First-principles data

Formula; Case; Method; Remark; Interatomic distance from H averaged over its first nearest neighbors (1NN) [Å]; d_min(H–NN) [Å]; Maximum H–ligand bond length [Å]; off-centre displacement of hydrogen [Å]; Average first-shell distance around the replaced atom in the undoped lattice [Å]
In2O3 (Ia-3) with H on 1.04% of the O sites (4.8×10²⁰ cm⁻³); periodic array of neutral dopants, at the undoped r2SCAN lattice, site symmetry 1; DFT-r2SCAN; not checked against measurements; 2.293; 2.050; 2.496; 0.20; 2.188